{"compound": "InGaZnO₄ quenched into the amorphous state at 270 K ps⁻¹", "system": "H atom (neighbours Zn at 1.69 Å (which has 4 O), In at 1.94 Å (5 O); nearest O at 2.39 and 2.48 Å) at an O vacancy with one H 3.0 Å away (charge 0; as H on metal; the missing O was bonded to 1 In, 1 Ga and 1 Zn; the metals nearest to the vacant site are Zn at 1.7 Å, In at 2.1 Å, Ga at 2.5 Å, Zn at 3.2 Å and Zn at 3.5 Å)", "method": "HSE06 on r2SCAN geometries", "remark": "a learned potential made the glass; this form is never the stable one in HSE06", "site-projected s spin magnetisation (PAW sphere) [electrons]": 0.002}